{"compound": "B12Fe3Pr2", "space_group": "Pmm2, No. 25", "method": "PBE", "bulk modulus [GPa]": 202}
{"compound": "Ba2HfO4", "space_group": "I4/mmm, No. 139", "method": "r2SCAN", "bulk modulus [GPa]": 120}
{"compound": "Eu2IN", "space_group": "R-3m, No. 166", "method": "r2SCAN", "bulk modulus [GPa]": 51}
{"compound": "AgPbSr", "space_group": "P6_3/mmc, No. 194", "method": "r2SCAN", "bulk modulus [GPa]": 37}
{"compound": "AsPPd", "space_group": "P2_13, No. 198", "method": "r2SCAN", "bulk modulus [GPa]": 136}
{"compound": "GePtSe", "space_group": "Pca2_1, No. 29", "method": "r2SCAN", "bulk modulus [GPa]": 134}
{"compound": "Ni2SeZn", "space_group": "I4/mmm, No. 139", "method": "r2SCAN", "bulk modulus [GPa]": 139}
{"compound": "alpha-BaO8P2Zr", "method": "r2SCAN", "bulk modulus [GPa]": 61}
{"compound": "calcite-type ferric borate", "expt.": "bulk modulus 223.5 GPa (trigonal, 298 K, adiabatic, Hill average of single-crystal stiffnesses, Brillouin scattering)", "method": "r2SCAN+U", "bulk modulus [GPa]": 196}
{"compound": "Fe2Ge2La", "space_group": "I4/mmm, No. 139", "method": "r2SCAN", "bulk modulus [GPa]": 98}
{"compound": "AlAu2Lu", "space_group": "Fm-3m, No. 225", "method": "r2SCAN", "bulk modulus [GPa]": 121}
{"compound": "Br2ClF3Pb3", "space_group": "Cmme, No. 67", "system": "nonmagnetic calculation", "method": "r2SCAN", "bulk modulus [GPa]": 42}
{"compound": "SrPt2", "space_group": "Fd-3m", "method": "r2SCAN", "bulk modulus [GPa]": 131}
{"compound": "CsBiF6 (cesium hexafluorobismuthate)", "space_group": "R-3, No. 148", "method": "r2SCAN", "bulk modulus [GPa]": 15}
{"compound": "Ga3Nd4Ni5", "space_group": "Pm, No. 6", "method": "PBE", "bulk modulus [GPa]": 80}
{"compound": "BaLaHg4", "space_group": "P6/mmm", "method": "r2SCAN", "bulk modulus [GPa]": 42}